Calculated properties

At the r2SCAN+rVV10 level, a polar o-phase (Pca21) Hf0.5Zr0.5O2 (111) layer between two grounded Rh (111) contacts (6 cation planes thick, ordered alloy, fcc Rh strained to fit the film, abrupt single-domain model, polarization counted from cubic fluorite, with 1/2 O removed for each outermost cation at its top interface, polarized toward the top interface) (remark: not checked against measurements) shows a zero-field OOP polarization of the mid-film geometry (ref. cubic fluorite) of 30.7 μC cm⁻², an electric displacement field at the center of the film of 30.3 μC cm⁻², an out-of-plane strain at the film center relative to bulk with the same in-plane lattice parameters of 0.1 % and a mean bulk cation–anion polar displacement along the out-of-plane direction of 0.17 Å.
According to r2SCAN+rVV10, a polar Pca2_1 ZrO2(001) slab between the (110) faces of two tungsten electrodes shorted together (8 cation planes, bcc W electrodes strained to the film, abrupt interfaces, single domain, P relative to cubic fluorite, top interface with 1/2 O removed and 1/2 F added per outermost cation, P pointing toward the top interface) (remark: not checked against measurements) has a zero-field OOP polarization of the mid-film geometry (ref. cubic fluorite) of 53.4 μC cm⁻², an electric displacement field at the center of the film of 53.3 μC cm⁻², an out-of-plane strain at the film center relative to bulk with the same in-plane lattice parameters of -0.1 % and a mean bulk cation–anion polar displacement along the out-of-plane direction of 0.29 Å.
According to r2SCAN+rVV10, a shorted capacitor of polar (Pca21) Hf0.5Zr0.5O2 (001) between O-ended IrO2(100) electrodes (8 cation planes thick, ordered alloy, rutile IrO2 strained to fit the film, abrupt single-domain model, polarization counted from cubic fluorite, with 1/2 O added for each outermost cation at its top interface, polarized toward the top interface, reached by spontaneous reversal from the opposite polarity) (remark: not checked against measurements) has a zero-field OOP polarization of the mid-film geometry (ref. cubic fluorite) of 43.1 μC cm⁻², an electric displacement field at the center of the film of 40.5 μC cm⁻², an out-of-plane strain at the film center relative to bulk with the same in-plane lattice parameters of 0.2 % and a mean bulk cation–anion polar displacement along the out-of-plane direction of 0.29 Å.
According to r2SCAN+rVV10, a short-circuited V(001)/PbZr0.5Ti0.5O3(001)/V(001) capacitor with a tetragonal P4mm film (17 cation planes thick, ending in (Zr,Ti)O2, ordered alloy, bcc V strained to fit the film, abrupt single-domain model) (remark: not checked against measurements; the electrode is strained by up to 5.3%; carriers spilled into the film in r2SCAN+rVV10, so barriers and fields reflect a pinned band edge, not the interface) has a polarization perpendicular to the film for the geometry of its central layers, taken at zero electric field of 83.0 μC cm⁻² and an electric displacement field at the center of the film of 82.6 μC cm⁻².
At the r2SCAN+rVV10 level, a shorted capacitor of wurtzite Al0.67Sc0.33N (0001) between Pt(111) electrodes (8 cation planes thick, ordered alloy with zigzag chains of the rarer cation, fcc Pt strained to fit the film, abrupt single-domain model, with Sc in place of all the outermost cations at its top interface, polarized away from the top interface) (remark: not checked against measurements) shows a zero-field out-of-plane polarisation of the structure at the film centre, referenced to the layered hexagonal structure of 104.3 μC cm⁻², an electric displacement field at the center of the film of 103.8 μC cm⁻², an out-of-plane strain at the film center relative to bulk with the same in-plane lattice parameters of 0.0 % and a mean bulk cation–anion polar displacement along the out-of-plane direction of 0.50 Å.
At the r2SCAN+rVV10 level, a shorted capacitor of polar (Pca21) Hf0.5Zr0.5O2 (001) between W(110) electrodes (8 cation planes thick, ordered alloy, bcc W strained to fit the film, abrupt single-domain model, polarization counted from cubic fluorite, with Mo in place of the metal of the electrode's first plane at its top interface, polarized away from the top interface) (remark: not checked against measurements) shows a zero-field OOP polarization of the mid-film geometry (ref. cubic fluorite) of 58.0 μC cm⁻², an electric displacement field at the center of the film of 59.1 μC cm⁻², an out-of-plane strain at the film center relative to bulk with the same in-plane lattice parameters of -0.2 % and a mean bulk cation–anion polar displacement along the out-of-plane direction of 0.29 Å.
At the r2SCAN+rVV10 level, a polar o-phase (Pca21) Hf0.5Zr0.5O2 (111) layer between two grounded Ir (111) contacts (6 cation planes thick, ordered alloy, fcc Ir strained to fit the film, abrupt single-domain model, polarization counted from cubic fluorite, with 1 O added for each outermost cation at its top interface, polarized toward the top interface) (remark: not checked against measurements) shows a zero-field OOP polarization of the mid-film geometry (ref. cubic fluorite) of 42.9 μC cm⁻², an electric displacement field at the center of the film of 46.0 μC cm⁻², an out-of-plane strain at the film center relative to bulk with the same in-plane lattice parameters of -0.2 % and a mean bulk cation–anion polar displacement along the out-of-plane direction of 0.17 Å.
At the r2SCAN+rVV10 level, the Hf(0001)/w-Al0.75Y0.25N(0001)/Hf(0001) junction in short circuit (8 cation layers thick, ordered alloy with zigzag minority-cation chains, hcp Hf strained to match the film, single domain) (remark: not checked against measurements; the electrode is strained by up to 5.0%; an interface reacted) shows a zero-field out-of-plane polarisation of the structure at the film centre, referenced to the layered hexagonal structure of 116.8 μC cm⁻², an electric displacement field at the center of the film of 118.3 μC cm⁻² and an out-of-plane strain at the film center relative to bulk with the same in-plane lattice parameters of 0.1 %.
At the r2SCAN+rVV10 level, a shorted capacitor of tetragonal (P4mm) KNbO3 (001) between VN(001) electrodes (16 cation planes thick, ending in NbO2 below and KO above, rock-salt VN strained to fit the film, started as one domain, polarized away from the top interface) (remark: not checked against measurements; carriers spilled into the film in r2SCAN+rVV10, so barriers and fields reflect a pinned band edge, not the interface) shows a polarization perpendicular to the film for the geometry of its central layers, taken at zero electric field of 36.9 μC cm⁻².
At the r2SCAN+rVV10 level, a polar Pca2_1 ZrO2(111) slab between the (0001) faces of two ruthenium electrodes shorted together (6 cation planes thick, hcp Ru strained to fit the film, abrupt single-domain model, polarization counted from cubic fluorite, with 1 O removed for each outermost cation at its top interface, polarized away from the top interface) (remark: not checked against measurements) shows a zero-field OOP polarization of the mid-film geometry (ref. cubic fluorite) of 38.0 μC cm⁻², an electric displacement field at the center of the film of 39.3 μC cm⁻², an out-of-plane strain at the film center relative to bulk with the same in-plane lattice parameters of -0.1 % and a mean bulk cation–anion polar displacement along the out-of-plane direction of 0.17 Å.
At the r2SCAN+rVV10 level, a short-circuited Pt(001)/BaTiO3(001)/Pt(001) capacitor with a tetragonal P4mm film (17 cation planes, terminated by BaO, fcc Pt lattice-matched to the film, abrupt interfaces, single-domain polarization, all outermost cations at the top interface substituted by Pb, upward polarization (toward the top)) (remark: not checked against measurements) shows a polarization perpendicular to the film for the geometry of its central layers, taken at zero electric field of 32.9 μC cm⁻², an electric displacement field at the center of the film of 32.8 μC cm⁻², an out-of-plane strain at the film center relative to bulk with the same in-plane lattice parameters of -0.3 % and a mean bulk cation–anion polar displacement along the out-of-plane direction of 0.14 Å.
According to r2SCAN+rVV10, a shorted capacitor of tetragonal (P42/nmc) HfO2 (100) between O-ended RuO2(100) electrodes (8 cation planes thick, clamped to the polar phase's lattice, pseudocubic indices, fourfold axis in the plane along the polar phase's long axis, rutile RuO2 strained to fit the film, abrupt single-domain model) (remark: not checked against measurements; the film's middle turned polar; an electrode reconstructed) has a zero-field OOP polarization of the mid-film geometry (ref. cubic fluorite) of 0.5 μC cm⁻², an electric displacement field at the center of the film of 0.7 μC cm⁻² and an out-of-plane strain at the film center relative to bulk with the same in-plane lattice parameters of -0.3 %.